Calculated properties

CoPt3 (C2/m), under biaxial strain of +1.2% in the (001) plane by HSE12s → average DOS within approximately ±0.2 eV of the Fermi level 0.432 states/eV per atom, spin polarization near E_F -37.69 %, maximum local spin moment 2.633 μ_B, strain energy 4.134 meV atom⁻¹, average in-plane stress (σ_xx + σ_yy)/2 (tensile > 0) 3.734 GPa [expt.: unstrained CoPt3 (Cu3Au type, Pm-3m): ordered moment 1.64 μB (for Co, atomically ordered)]